DFT results

Crystal; Symmetry; Case; Functional; Remark; Result
gas-phase dissociative electron attachment e⁻ + AsH2(OSiMe3) → AsH2 + OSiMe3⁻; -; -; CCSD(T)//ωB97X-D3(BJ); not checked against measurements; thermochemical threshold at 0 K 0.45 eV
rutile modification of TiO₂; -; (111) thin film under 50% of the strain needed to match the MoO₂ lattice, space group C2/c, parent rutile axes a ≤ b, single-domain state at 0 K, strain held fixed; GGA-PBEsol; "the same calculation in r2SCAN+rVV10 missed its lab check; undoped rutile TiO2 comes out much too soft"; "⟨εs⟩ 199; static out-of-plane permittivity 232; static dielectric constant along a 128; static dielectric constant along b 128; c-axis static dielectric constant 341"
amorphous InGaZnO₄ cooled from the melt at 270 K/ps; -; "In atom (bonded to 5 O; 3.46 Å from the defect) at interstitial H (charge -1; as a hydroxyl; nearest metals In at 2.7 Å, In at 2.8 Å, Ga at 3.2 Å, In at 3.5 Å and Zn at 3.5 Å)"; HSE06 on r2SCAN geometries; "such values missed their lab check, which had only other elements; a learned potential made the glass; it may ionize in a larger cell; metals trap two of the electrons, and in HSE06 such forms are almost never as stable as charge +1"; C_Q (e²qQ/h) of ¹¹⁵In 246 MHz
the reaction MoBr4(g) + 2 Al(CH3)3(g) → Mo(s) + 2 Al(CH3)Br2(g) + 2 C2H6(g); -; -; optB88-vdW//rev-vdW-DF2; this method missed its lab check, putting depositions too far uphill; "ZPE-uncorrected reaction energy (electronic energies only) -4.56 eV; Gibbs reaction energy at 200 °C, all gases at 1 bar each -4.57 eV; Gibbs reaction energy at 300 °C, all gases at 1 bar each -4.61 eV; Gibbs reaction energy at 400 °C, all gases at 1 bar each -4.63 eV"
gaseous La(OH)3; -; name: trihydroxolanthanum; ωB97M-V without VV10//ωB97X-D3(BJ); -; net dipole moment 1.18 D
first transition state in the aqueous cleavage of the Si-N bond of SiF3-NHSiH3 (a cluster model of silicon nitride) by HF with acetic acid; -; "3 further explicit waters, etchant at 1 mol/L, its parts already together, associative path; at this point: Si-F forms and H transfer"; B3LYP-D4/C-PCM; -; "Si–N_LG distance (LG: leaving group) 1.669 Å; imaginary frequency (absolute value) 85 cm-1; Si···F distance for the bond being formed 2.632 Å; angle between the incoming and leaving groups at the reaction center 79 °"
ZnMe2 adsorbed on bare NiSi(010), in the setting Pnma, whose b is the shortest axis; -; coverage 0.89 per nm², intact; vdW-DF2; "not checked against measurements; the thin slab distorts; the surface is metastable, as it has a lower form; at best metastable, as a reacted form is lower in r2SCAN+rVV10"; E_slab+ads − E_slab − E_ads,free -0.35 eV
Cu₂Mo₃Se₄ (copper molybdenum selenide); P1̄, No. 2; structure optimized with r2SCAN, axes chosen so that c > b > a; HSE; -; Fermi velocity averaged over the Fermi surface 2.27 ×10⁵ m/s